DFT results

a (100)-oriented Ag2MgSiS4 surface (I-42m) (8.2 Å film) was studied in HSE06, where its calculated lowest direct bandgap equals 1.633 eV.
Within r2SCAN+rVV10, AgBSe2 (P-1) is found to have a calculated lowest direct bandgap of 1.318 eV.